First-principles data

rev-vdW-DF2 predicts that Ga2SeS in Cm has a K0 of 25 GPa. GGA-PBEsol gives Fe7Mn3PdNi3 in P4mm (remark: doubtful) a K0 of 206 GPa. PBEsol+DMFT predicts that MoV2Te4 in C2/m has a largest persistent d-electron local moment in the paramagnet of 1.954 μB and a highest instantaneous on-site magnetic moment of the d electrons of 2.556 μB. HSE gives TiFe6Ge4Si2 in P6/mmm ([1-100] axis strained by +3%, remaining dimensions unchanged) (remark: doubtful: the run may have ended in a false, metastable or unconverged electronic or spin state) an electronic density of states near the Fermi level (within about 0.4 eV) of 0.313 states/eV per atom and a largest atomic spin magnetic moment of 2.748 μB. r²SCAN gives CaMn2O5 in Pmmn (uniaxial strain ε = +2% along [001]) (remark: doubtful) a calculated bandgap of 0.86 eV. GGA-PBEsol gives Cs3Na3Bi2 in P3m1 a formation energy of -0.37 eV per atom. SevenNet-l3i5 (machine-learned potential) gives SnTaVS6 in P-31m (remark: not the ground state; doubtful: it includes the strain energy of another functional's geometry) a total-energy difference E − E(ordered P312) of 23.80 meV atom⁻¹. HSE12s predicts that CaIr2Pb7 in I4/mmm has a calculated bandgap of 0.00 eV. SevenNet-l3i5 (machine-learned potential) gives InCdCrBr6 in P312 a formation energy of -0.90 eV per atom. DFT-LDA predicts that K4F3Br in Pmmm (remark: doubtful: it includes the strain energy of another functional's geometry) has a formation energy of -2.54 eV per atom. r²SCAN gives Ru2CoNi4 in Imm2 a total magnetic moment per atom of 0.60 Bohr magnetons per atom. r²SCAN predicts that Ni3AuIn2 in P6/mmm (-2.4% isotropic strain within the (0001) plane) has a mean atomic volume of 16.1 Å^3/atom. PET-OMat-S (machine-learned potential) predicts that Au3Ge in Pm-3m has a lowest zone-center optical phonon frequency (negative if imaginary) of 47.39 cm^-1. EAM (force field) gives TaCo2Al in Fm-3m (+0.5% biaxial strain in the (001) plane) a strain energy of -0.008 meV atom⁻¹ and an average in-plane stress (tensile positive) of 0.009 GPa. GGA-PBEsol gives NiAg in Pmma (in the ferromagnetic phase) a formation energy of 0.28 eV per atom. HSE predicts that AlGeTaO6 in P42nm (uniaxial strain ε = +2% along [001]) has a mean atomic volume of 10.0 Å^3/atom. PET-OMat-S (machine-learned potential) gives BaSr4La in Amm2 a K0 of 12 GPa. OFR2 predicts that K2VFCl4 in P4/mmm has a total magnetic moment per atom of 0.25 Bohr magnetons per atom. r²SCAN gives ZrNb2Ti3Ge2Si in Amm2 (+2.4% biaxial strain in the (010) plane, other dimensions held) an avg. NN distance rNN of 2.650 angstrom, a smallest first-neighbour distance of germanium of 2.627 angstrom and a longest center-to-vertex distance in the Ge coordination polyhedron of 2.843 angstrom. HSE predicts that TaCo5 in C2/m has a total magnetic moment per atom of 1.41 Bohr magnetons per atom. HSE predicts that Ir3CuAl6 in P3m1 has a calculated bandgap of 0.00 eV. WC gives CuMn2Se4 in Fd-3m (spin arrangement: tetrahedral) a largest atomic spin magnetic moment of 2.656 μB and an energy difference ΔE with respect to the FM-initialised solution of 20.91 meV per Mn atom. PET-OMat-S (machine-learned potential) predicts that Au6Sn5 in C2/c has a mean atomic volume of 23.4 Å^3/atom. N12 predicts that InGa4P3Sb2 in Imm2 (remark: doubtful: the gap is so narrow that the bands may be crossed or inverted) has a calculated bandgap of 0.14 eV. HSE12s predicts that Cs2Cu2HfSe4 in C2 has a calculated bandgap of 0.96 eV. r2SCAN+D3(BJ) predicts that HfZrVTe6 in Cm (magnetic moments reversed on every other (110) plane) has a total magnetic moment per atom of 0.00 Bohr magnetons per atom. r²SCAN gives Cr2TaHfC4 in P2/m (remark: not the ground state) a K0 of 254 GPa. PBEsol+DMFT gives MnTaMoIr in P42/mmc a largest persistent d-electron local moment in the paramagnet of 3.050 μB and a highest instantaneous on-site magnetic moment of the d electrons of 3.343 μB. vdW-DF-cx predicts that YSb in Pm-3m (using the LaSb cell parameters) has an electronic density of states near the Fermi level (within about 0.2 eV) of 0.890 states/eV per atom. GGA-PBEsol gives Sc4Sb2SiP in P-3m1 a mean atomic volume of 21.5 Å^3/atom. PET-OMat-S (machine-learned potential) predicts that Ti4MnCu in P4/mmm has a formation energy of -0.14 eV per atom. PET-OMAD-S (machine-learned potential) gives Sc5GaP6 in P4/mmm a C44 of 23.91 GPa, a Poisson's ratio (Voigt–Reuss–Hill average) of 0.289, a polycrystalline P-wave velocity of 6.530 km s⁻¹, a polycrystalline shear wave velocity of 3.558 km s⁻¹ and a Debye characteristic temperature from elastic data of 450.9 K.